First-principles data

PET-MAD-S 1.6 (machine-learned potential) gives the (100) face of Rh₃Ir [No. 139] (film 5.7 angstroms in thickness) a surface energy of 2.70 J m-2. PET-OMat-S (machine-learned potential) gives the (101̄0) face of Ga₃Pd₂Y₃Ge [No. 189] (film 6.4 angstroms in thickness) a surface energy of 1.13 J m-2. HSE06 gives the (100) face of SnAgPd₄ [No. 12] (film 8.4 angstroms in thickness) (remark: doubtful: it includes the strain energy of another functional's geometry) a surface energy of 1.30 J m-2. WC gives the (110) surface of SrCu3Ge2 [C2/m] (11.6 Å film) (remark: doubtful: it includes the strain energy of another functional's geometry) a surface energy of 1.33 J m-2. vdW-DF3-opt2 predicts that the (101) surface of Hf4NiSn [P4/mcc] (8.4 Å film) (remark: doubtful: it includes the strain energy of another functional's geometry) has a surface energy of 1.77 J m-2. r²SCAN+rVV10 predicts that the (100) face of Ni₂YbP₂ [No. 139] (film 5.8 angstroms in thickness) has a surface energy of 1.83 J m-2. HSE06 predicts that the (010) face of AlNi₅ [No. 59] (film 11.1 angstroms in thickness) (remark: doubtful: it includes the strain energy of another functional's geometry) has a surface energy of 1.65 J m-2. r2SCAN gives the (010) face of La₇Sr [No. 71] (film 11.4 angstroms in thickness) a surface energy of 0.74 J m-2. LDA predicts that the (0001) face of Ni₃W [No. 194] (film 8.4 angstroms in thickness) (remark: doubtful: it includes the strain energy of another functional's geometry) has a surface energy of 2.94 J m-2. HSE06 predicts that the (101) face of Ga₂PdSc₃ [No. 123] (film 6.3 angstroms in thickness) (remark: doubtful: it includes the strain energy of another functional's geometry) has a surface energy of 1.58 J m-2. r²SCAN+D3(BJ)-ATM gives the (0001) face of Au₃Pd₃Mg [No. 176] (film 9.3 angstroms in thickness) a surface energy of 1.30 J m-2. r²SCAN+SOC predicts that the (100) face of Au₂RhY [No. 139] (film 6.0 angstroms in thickness) has a surface energy of 1.73 J m-2. SevenNet-0 (machine-learned potential) gives the (110) face of Ni₄Rh [No. 87] (film 11.9 angstroms in thickness) a surface energy of 2.25 J m-2. HSE06 predicts that the (110) face of AuTa [No. 123] (film 12.2 angstroms in thickness) (remark: doubtful: it includes the strain energy of another functional's geometry) has a surface energy of 2.11 J m-2. rev-vdW-DF2 gives the (112̄0) face of GaPdSrBa [No. 160] (film 8.9 angstroms in thickness) (remark: doubtful: it includes the strain energy of another functional's geometry) a surface energy of 0.60 J m-2. PBEsol predicts that the (110) face of Ge₄C [No. 12] (film 3.6 angstroms in thickness) has a surface energy of 0.75 J m-2.